DFT results

Compound  System  Method  Remark  Result
methylated a-SiO₂ slab modeling SiOCH, bearing 2.8 Si-CH₃ groups and 1.4 OH groups per nm²  tricarbonyl(trimethylenemethane)ruthenium adsorbed on a full inhibitor layer of butanoic acid (bound by nPrCOOH + OH* → C4H7O2* + H2O; 0.7 per nm²), cell footprint 1.45 nm², gas pressure set to 10 Pa  transition-state theory on optB88-vdW//r2SCAN+rVV10  not checked against measurements; one patch of a glass that a learned potential made; the slab may have a lower form; with estimated vibrations  base-10 logarithm of the equilibrium fractional coverage of the intact adsorbate at 250 °C, without reactions -7.4
amorphous Si₃N₄ film surface with NH₂ and NH site densities of 4.3 and 4.3 nm⁻², respectively  tetrakis(dimethylamido)hafnium adsorbed on a full inhibitor layer of hexafluoroacetylacetone (enol) (bound by Hhfac + NH2* → C5HO2F6* + NH3; 1.7 per nm²), cell footprint 1.16 nm², gas pressure set to 10 Pa  transition-state theory on rev-vdW-DF2//r2SCAN+rVV10  not checked against measurements; one patch of a glass that a learned potential made; the slab has a lower form; with estimated vibrations  base-10 logarithm of the equilibrium fractional coverage of the intact adsorbate at 250 °C, without reactions -10.6
bare ruthenium(0001)  (cyclopentadienyl)tris(dimethylamido)hafnium adsorbed on a full inhibitor layer of butylphosphonic acid (bound by BuPO3H2 → PC4H10O3* + ½ H2; 5.7 per nm²), cell footprint 1.57 nm², gas pressure set to 10 Pa  transition-state theory on rev-vdW-DF2//r2SCAN+rVV10  not checked against measurements; the reference layer relaxed to a lower form; with estimated vibrations  base-10 logarithm of the equilibrium fractional coverage of the intact adsorbate at 250 °C, without reactions -9.6
bare Mo(110)  tricarbonyl(trimethylenemethane)ruthenium adsorbed on a full inhibitor layer of butanethiol (bound by BuSH → C4H9S* + ½ H2; 5.9 per nm²), less one molecule per cell,, 1.54 nm² cell, gas at 10 Pa  transition-state theory on optB88-vdW//r2SCAN+rVV10  not checked against measurements; with estimated vibrations  base-10 logarithm of the equilibrium fractional coverage of the intact adsorbate at 250 °C, without reactions -9.1
bare tungsten(110)  butylamine adsorbed, cell footprint 1.13 nm², gas pressure set to 10 Pa  transition-state theory on r2SCAN+rVV10  -  base-10 logarithm of the equilibrium fractional coverage of the intact adsorbate at 250 °C, without reactions 0.0
bare copper(111)  tricarbonyl(trimethylenemethane)ruthenium adsorbed on a full inhibitor layer of trichloro(propyl)silane (bound by Si(nPr)Cl3 → SiC3H7Cl2* + Cl*; 2.0 per nm²), cell footprint 1.48 nm², gas pressure set to 10 Pa  transition-state theory on optB88-vdW//r2SCAN+rVV10  not checked against measurements; with estimated vibrations  base-10 logarithm of the equilibrium fractional coverage of the intact adsorbate at 250 °C, without reactions -7.9
clean TiN (100) facet  bis(ethylcyclopentadienyl)ruthenium adsorbed on a full inhibitor layer of trimethoxy(phenyl)silane (bound by SiPh(OMe)3 → SiC8H11O2* + CH3O*; 1.1 per nm²), less one molecule per cell,, cell footprint 1.78 nm², gas pressure set to 10 Pa  transition-state theory on optB88-vdW//r2SCAN+rVV10  not checked against measurements; with estimated vibrations  base-10 logarithm of the equilibrium fractional coverage of the intact adsorbate at 250 °C, without reactions -2.1
amorphous Al₂O₃ with 7.2 OH/nm²  WCl5 adsorbed on a full inhibitor layer of (dimethylamino)trimethylsilane (bound by SiMe3(NMe2) + H* → SiC3H9* + C2H7N; 2.7 per nm²), less one molecule per cell,, cell footprint 1.11 nm², gas pressure set to 10 Pa  transition-state theory on rev-vdW-DF2//r2SCAN+rVV10  not checked against measurements; one patch of a glass that a learned potential made; the slab has a lower form; with estimated vibrations  base-10 logarithm of the equilibrium fractional coverage of the intact adsorbate at 400 °C, without reactions -5.2